{"formula": "FeTi2S4(001) surface", "sg": "C2/m, No. 12", "case": "d_slab = 5.0 Å", "xc": "PBE", "remark": "doubtful", "surface formation energy [J/m²]": 1.39}
{"formula": "D019 MoCo3(10-10) surface", "sg": "P6_3/mmc, No. 194", "case": "d_slab = 8.8 Å", "xc": "RPBE", "remark": "doubtful: it includes the strain energy of another functional's geometry", "surface formation energy [J/m²]": 2.79}
{"formula": "W3Ag(010) surface", "sg": "Cmmm, No. 65", "case": "d_slab = 4.4 Å", "xc": "r²SCAN+rVV10", "remark": "doubtful: it includes the strain energy of another functional's geometry", "surface formation energy [J/m²]": 2.67}
{"formula": "TiPdAlAs(100) surface", "sg": "Pmn2_1, No. 31", "case": "d_slab = 3.6 Å", "xc": "LDA", "remark": "doubtful: it includes the strain energy of another functional's geometry", "surface formation energy [J/m²]": 1.39}